DFT results

At the rev-vdW-DF2 level, HfH(NH2)Cl2 adsorbed on Hf/N-terminated HfN(100) shows an adsorbate Hf–H bond length of 1.97 Å, an adsorbate Hf–N bond length of 2.18 Å and an adsorbate N–H bond length of 1.02 Å.